DFT results

We ran r2SCAN+U+rVV10 on Fe₂TlI₈ in C2/m, #12 and found that its iodine 5p band centre (filled states only, valence band top at zero) is -1.87 eV.
When SnCuLaS₃ in Pnma, #62 is calculated with DFT (r2SCAN), the tin 5s band centre (filled states only, valence band top at zero) is -5.81 eV, the Sn 5p orbital occupancy per atom is 1.5, the S 3p orbital occupancy per atom is 4.8 and the sulfur 3p band centre (filled states only, valence band top at zero) is -3.18 eV.
We ran DFT (r2SCAN) on GaMnLa₃S₇ in P6₃, #173 and found that its gallium 4s band centre (filled states only, valence band top at zero) is -7.92 eV, its Ga 4p orbital occupancy per atom is 1.7, its S 3p orbital occupancy per atom is 4.8 and its sulfur 3p band centre (filled states only, valence band top at zero) is -2.43 eV.
When In₅K₃Se₈ in P422, #89 is calculated with r2SCAN+rVV10, the selenium 4p band centre (filled states only, valence band top at zero) is -1.86 eV.